First-principles data

* hydrogen–cadmium neutral-atom pair in isolation, lowest state found, referenced to the free atoms: scalar-relativistic PBE0 (remark: not checked against measurements) interaction energy (0.6 Å apart) 61.69 eV, interaction energy (0.7 Å apart) 36.20 eV, interaction energy (0.8 Å apart) 21.95 eV, interaction energy (0.9 Å apart) 13.42 eV, interaction energy (1 Å apart) 8.066 eV, interaction energy (1.1 Å apart) 4.620 eV
* tetragonal (P42/nmc) HfO<sub>2</sub>:V,N with V at a cation-site fraction of 6.25% and N at an anion-site fraction of 3.12%, zero stress, one Hf<sub>30</sub>V<sub>2</sub>O<sub>62</sub>N<sub>2</sub> special quasirandom structure (SQS): HSE06 (remark: not checked against measurements; the tetragonal cell is distorted, and is tetragonal only on average) calculated band gap (counting any defect levels) 4.23 eV
* C15 LaRh<sub>2</sub> [#227], crystal structure from r2SCAN: LAK + Boltzmann transport with a constant mean free path (remark: the same calculation in r2SCAN missed its lab check) apparent carrier density from the size of the mean Hall coefficient at 295 K 2.46 ×10²² cm⁻³, Hall mobility at 295 K per nm of mean free path 1.44 cm²/(V s)
* vapor-phase ligand metathesis of TaBr<sub>5</sub> with AlH(CH<sub>3</sub>)<sub>2</sub> giving TaHBr<sub>4</sub> and Al(CH<sub>3</sub>)<sub>2</sub>Br: ωB97M-V//ωB97X-D3(BJ) (remark: not checked against measurements) reaction enthalpy at 298 K -63.9 kJ/mol, Gibbs energy of reaction at 100 °C and 1 bar -69.3 kJ/mol, Gibbs energy of reaction at 200 °C and 1 bar -70.7 kJ/mol, Gibbs energy of reaction at 300 °C and 1 bar -72.2 kJ/mol, Gibbs energy of reaction at 400 °C and 1 bar -73.6 kJ/mol
* saddle point for the gas-phase Al(C<sub>2</sub>H<sub>5</sub>)<sub>3</sub> + CH<sub>3</sub>OH → Al(C<sub>2</sub>H<sub>5</sub>)<sub>2</sub>(CH<sub>3</sub>O) + C<sub>2</sub>H<sub>6</sub> protonolysis reaction, singlet reaction channel: ωB97X-D3(BJ) Al-C distance (breaking bond) 2.13 Å, Al-C Mayer bond order (breaking bond) 0.68, H-O distance (breaking bond) 1.17 Å, H-O Mayer bond order (breaking bond) 0.51, Al-O distance (forming bond) 1.89 Å, Al-O Mayer bond order (forming bond) 0.58
* HCN_ads on iridium (111): detailed balance with unit sticking on RPBE//rev-vdW-DF2 (remark: the same calculation in rev-vdW-DF2 missed its lab check on binding energies) log10 of the desorption rate constant in s⁻¹ (200 °C) 10.3, log10 of the desorption rate constant in s⁻¹ (300 °C) 11.5, log10 of the desorption rate constant in s⁻¹ (400 °C) 12.3
* bare CoSi2(111), ending in a Si-Co-Si trilayer, intact adsorbed HfCl4, coverage 0.91 per nm²: r2SCAN on r2SCAN+rVV10 geometries (remark: at best metastable, as a reacted form is lower) work function with the adsorbate 5.44 eV
* Si(100)-(2×1), with one F on each dimer atom, C atom (in CO; bonded to O, and to 2 Si of the surface) of reacted CO (inserted into a surface Si-Si bond), coverage 0.85 per nm²: r2SCAN ΔSCF on r2SCAN+rVV10 geometries (remark: not checked against measurements; other products may be lower) initial-state part of the C 1s shift (relative to C bonded to O in gaseous CO) 0.83 eV
* Ru(0001)-p(2×2)-O (θ = 1/4, hcp sites), intact adsorbed SiH3, adsorbed at a surface density of 0.99 × 10¹⁴ per cm²: r2SCAN on r2SCAN+rVV10 geometries (remark: at best metastable, as a reacted form is lower) work function with the adsorbate 5.13 eV
* a-InGaZnO (In:Ga:Zn = 1:1:2), Ga atom (bonded to 4 O at 1.82 to 1.88 Å), non-defective cell, melt-quench realization 4: r2SCAN with semicore states (remark: such values missed their lab check; a learned potential made the glass) quadrupole coupling C_Q of ⁷¹Ga -16.1 MHz
* amorphous Ta<sub>2</sub>O<sub>5</sub> with 4.7×10¹⁴ OH/cm², reaction Hf(NMe2)4 → HfC8H24N4(H2)* (in which the surface's O-H bond parts, with what it took from the surface in brackets; Hf(NMe2)4 = tetrakis(dimethylamido)hafnium) at a full inhibitor layer of trimethoxy(propyl)silane (bound by Si(nPr)(OMe)3 + H* → SiC5H13O2* + CH4O; 1.6 per nm²), less one molecule per cell,, lateral cell area: 1.27 nm²: optB88-vdW//r2SCAN+rVV10 (remark: not checked against measurements; one patch of a glass that a learned potential made; the slab has a lower form) reaction energy (from the separated reactants to the adsorbed products) -1.94 eV
* amorphous HfO<sub>2</sub> with 6.7×10¹⁴ OH/cm², (cyclopentadienyl)tris(dimethylamido)hafnium adsorbed on a full inhibitor layer of 3-hexyne (bound by hexyne + H* → C6H11*; 2.5 per nm²), less one molecule per cell,, lateral cell area: 1.19 nm²: transition-state theory on optB88-vdW//r2SCAN+rVV10 (remark: not checked against measurements; one patch of a glass that a learned potential made; with estimated vibrations) Arrhenius activation energy of molecular desorption (250 °C) 1.29 eV, log10 of the rate constant of molecular desorption in s⁻¹ (150 °C) 3.7, log10 of the rate constant of molecular desorption in s⁻¹ (250 °C) 6.7, log10 of the rate constant of molecular desorption in s⁻¹ (350 °C) 8.6
* the gas-phase dissociation Ir(iPr-amd)(CO)2⁻ → Ir(CO)2 + iPr-amd⁻, iPr-amd: N,N'-diisopropylacetamidinato: ωB97M-V//ωB97X-D3(BJ) (remark: not checked against measurements) dissociation energy at 0 K 2.56 eV
* amorphous gallium zinc oxide with an atomic Ga:Zn ratio of 1:5, Zn atom (with a share of the trapped electrons; neighbours O at 1.94, 1.95 and 1.99 Å; nearest metal Zn at 2.58 Å; 2.07 Å from the defect) at an O vacancy (charge 0; the missing O was bonded to 4 Zn; nearest metals Zn at 1.5 Å, Zn at 1.7 Å, Zn at 2.0 Å, Zn at 2.1 Å and Zn at 2.8 Å): LAK ΔSCF on r2SCAN geometries (remark: not checked against measurements; a learned potential made the glass) core-level Zn 2p binding-energy shift (relative to its element's mean in the defect-free film) 0.44 eV
* amorphous In-Zn oxide (In:Zn = 1:1), O atom (bonded to 1 In and 3 Zn; 3.22 Å from the defect) at interstitial H (charge -1; as H on metal; nearest metals Zn at 1.7 Å, Zn at 1.8 Å, In at 2.8 Å, Zn at 2.9 Å and Zn at 3.1 Å): HSE06 on r2SCAN geometries (remark: such values missed their lab check; a learned potential made the glass; usually not the lowest form at this charge) quadrupole coupling C_Q of ¹⁷O -3.00 MHz
* AlN(10-10), with one NH2 on each top Al and one H on each top N, reaction N-AlMeCl* + NH3 → N-AlCl(NH2)* + CH4 (co-reactant's ligand exchange; following N-H* + AlMe2Cl → N-AlMeCl* + CH4; the grafted Al is bonded to one N and one NH2 of the surface), 0.93 nm² cell: HSE06-D3(BJ)//r2SCAN+rVV10 (remark: r2SCAN+rVV10 missed its lab check on barriers) activation barrier (from the adsorbed state) 1.66 eV, transition-state energy (relative to the separated reactants) 1.21 eV, reverse barrier (from the adsorbed products) 2.46 eV, overall barrier (largest rise from any state to a later one, desorption included) 1.66 eV
* amorphous SiO<sub>2</sub> with 4.1×10¹⁴ OH/cm², reaction SiMe3(NHSiMe3) → hmds* + H* (by N-H scission, opening one of the surface's Si-O bonds; SiMe3(NHSiMe3) = hexamethyldisilazane), lateral cell area: 1.45 nm²: ωB97M-V//r2SCAN+rVV10 (remark: r2SCAN+rVV10 missed its lab check on barriers; one patch of a glass that a learned potential made; the slab has a lower form) transition-state energy (relative to the separated reactants) 0.11 eV
* fifth transition state in the aqueous cleavage of the Si-O bond of Si(NHSiH3)2(OH)-OSiH3 (a cluster model of silicon oxynitride) by acid hydrolysis with H3O⁺, 3 further explicit waters, etchant at 1 mol/L, associative path; at this point: Si-O breaks: B3LYP-D4/C-PCM Si-O distance (bond to the leaving group) 2.505 Å, magnitude of the imaginary frequency 43 cm-1
* amorphous indium gallium oxide with an atomic In:Ga ratio of 2:1, O atom (bonded to 3 In and 1 Ga; 2.82 Å from the defect) at an O vacancy holding two H (charge 0; as two H on metals; the missing O was bonded to 3 In and 1 Ga; nearest metals Ga at 1.9 Å, In at 2.2 Å, In at 2.3 Å, In at 2.5 Å and In at 3.4 Å): HSE06 on r2SCAN geometries (remark: such values missed their lab check; a learned potential made the glass) quadrupole coupling C_Q of ¹⁷O 2.39 MHz
* bare W(110) against amorphous Si<sub>3</sub>N<sub>4</sub> having 4.3 NH<sub>2</sub> and 4.3 NH sites per nm², initial uptake of Hf(NO3)4 after the inhibitor bis(dimethylamino)dimethylsilane (100 Pa; a full layer wherever it stays), precursor gas at 10 Pa: transition-state theory on rev-vdW-DF2//r2SCAN+rVV10 (no better than guessing on published processes) (remark: this method missed its lab check on sticking probabilities; first steps on ideal surfaces, not a film's selectivity; one patch of a glass that a learned potential made; the limits are for a further step that takes 1 s or no time; the slab has a lower form; this approach missed its lab check on selectivity; uptake on Si3N4 may be too high; uptake on W(110) may be too high) lower limit of log10 of the uptake rate on W(110) over that on Si3N4 (150 °C) 0.0, upper limit of log10 of the uptake rate on W(110) over that on Si3N4 (150 °C) 1.6
* intact O<sub>2</sub> molecule in the interstitial space of amorphous In–Ga–Zn oxide (In/Ga/Zn = 2/1/1), void-adjacent site whose q = 0 configuration is triplet O<sub>2</sub> bound end-on to Zn, O–Zn = 2.49 Å, distal O not metal-bound: HSE06 (remark: a learned potential made the glass; not checked against measurements, and a related check on crystals missed; one site in one model) transition level below conduction band (0/-2) 0.41 eV, transition level below conduction band (0/-1) 0.61 eV, transition level below conduction band (-1/-2) 0.22 eV
* atomic Cl adsorbed on hydroxylated β-Ga2O3(010), with 5.8 terminal OH and 5.8 bridging OH per nm², coverage 0.73 per nm²: HSE06-D3//r2SCAN+rVV10 (remark: not checked against measurements) adsorption energy (negative if bound) -0.74 eV, adsorption energy (against half a free Cl2 molecule) 0.57 eV
* SiOₓ (amorphous, x = 1.75, cell formula Si<sub>40</sub>O<sub>70</sub>), one H2O molecule, guest in the most stable position of one cell, its centre 2.84 Å from the nearest atom of the empty glass, nearest guest–host pair H–O at 2.13 Å: r2SCAN on r2SCAN+rVV10 geometries (remark: not checked against measurements; the glass is a bond-switching model) solution energy (from the free gas, negative if bound) -0.33 eV
* rhombohedral BaO<sub>3</sub>Ti, chromium incorporated on the barium sublattice: HSE06 (remark: a further charge may be stable; this method missed its lab check) lowest stable charge 0.00 e
* polar orthorhombic (Pca21) ZrO2 with Gd on 6.25% of the cation sites and compensating vacancies on 1.56% of the O sites, stress-free, one quasi-random Zr30Gd2O63 cell: r²SCAN mean static permittivity (at fixed strain) 27.2, static permittivity along the long axis a (at fixed strain) 21.7, static permittivity along b (at fixed strain) 28.0, static permittivity along the polar axis c (at fixed strain) 31.9
* Ti5 cluster on Al(111), before reaction with the surface: PBEsol (remark: the same calculation in r2SCAN+rVV10 missed its lab check; a larger cell may hold a lower, longer shape; rests on an intact structure that is metastable against reacting with the surface) energy of the heaped or upright form less the flat-lying form 0.58 eV
* amorphous InGaZnO<sub>4</sub> (a-InGaZnO<sub>4</sub>), O atom (bonded to 2 In, 1 Ga and 1 Zn; 2.03 Å from the defect) at an O vacancy holding two H (charge +2; as one H on metal and a hydroxyl; the missing O was bonded to 2 Ga and 1 Zn; nearest metals Ga at 2.0 Å, Zn at 2.1 Å, Ga at 2.5 Å, Ga at 3.1 Å and In at 3.4 Å): LAK on r2SCAN geometries (remark: such values missed their lab check; a learned potential made the glass; the sign means little, as η is near 1) quadrupole coupling C_Q of ¹⁷O -2.00 MHz
* 4H-CSi [#186], chlorine incorporated on the carbon sublattice adjacent to an oxygen interstitial, lowest-energy configuration for each charge state: DD-r2SCAN (remark: not checked against measurements) transition level above valence band (+1/0) 2.73 eV, pressure coefficient of the transition level's height above the valence band (+1/0) 2 meV/GPa, pressure coefficient of the transition level's depth below the conduction band (+1/0) 1 meV/GPa
* amorphous Al<sub>2</sub>O<sub>3</sub> with 7.2×10¹⁴ OH/cm², reaction SiMe2(NMe2)2 → SiMe2(NMe2)* + NMe2* (SiMe2(NMe2)2 = bis(dimethylamino)dimethylsilane), lateral cell area: 1.11 nm²: optB88-vdW//r2SCAN+rVV10 (remark: not checked against measurements; a product has no bond to the surface, and might desorb; one patch of a glass that a learned potential made; other bonds change too; the slab has a lower form) reaction energy (from the separated reactants to the adsorbed products, with the surface annealed) -1.60 eV
* gas-phase dissociation GaMe(nBu) → GaMe + nBu: ωB97M-V//ωB97X-D3(BJ) (remark: not checked against measurements) bond dissociation energy at 0 K 1.19 eV
* SiHF* ⟶ SiF* + H* at the Si-terminated (011) facet of IrSi (lattice constants b < a < c): harmonic transition-state theory on r2SCAN+rVV10//rev-vdW-DF2 (remark: the same calculation in rev-vdW-DF2 missed its lab check on barriers) log10 of the forward rate constant in s⁻¹ (200 °C) 6.3, log10 of the forward rate constant in s⁻¹ (300 °C) 7.4, log10 of the forward rate constant in s⁻¹ (400 °C) 8.2, log10 of the backward rate constant in s⁻¹ (300 °C, per site at unit coverages) 7.8
* gas-phase oxidative addition RhCp + CH3OH → RhH(CH3O)Cp: transition-state theory with Eckart tunneling on ωB97M-V//ωB97X-D3(BJ) (remark: this method missed its lab check on rates; needs a change of spin, so may be far slower; may be far slower at low pressure) log10 of the rate constant in cm³ molecule⁻¹ s⁻¹ (100 °C, singlet path, high-pressure limit) -17.4, log10 of the rate constant in cm³ molecule⁻¹ s⁻¹ (200 °C, singlet path, high-pressure limit) -16.9, log10 of the rate constant in cm³ molecule⁻¹ s⁻¹ (300 °C, singlet path, high-pressure limit) -16.5, log10 of the rate constant in cm³ molecule⁻¹ s⁻¹ (400 °C, singlet path, high-pressure limit) -16.2